| Formula | Case | Functional | Remark | ΔEb for hole capture, q = 0 (classical, from potential energy curves along the configuration coordinate) [eV] | Nonradiative hole capture barrier in the Marcus approximation, charge state 0 before capture [eV] |
|---|---|---|---|---|---|
| anatase (TiO2) | vanadium on the Ti site, net spin 0 μB at charge +1 and 1 μB at charge 0 | r2SCAN | the carrier changes its orbital on the way; the host also self-traps holes; such barriers missed their lab check, and real ones can be far lower | 0.51 | 0.36 |